Calculated properties

conversion of [Si(OH)₃(BH₃)]⁻ and CH₃C(O)OOH to [Si(OH)₃(OBH₃)]⁻ and CH₃COOH in water, undissociated molecules at 1 mol/L in pure water, no explicit solvent / r2SCAN-D4/SMD//B3LYP-D4 (remark: checked against only a few measurements) / ΔrG(25 °C) -473.6 kJ mol⁻¹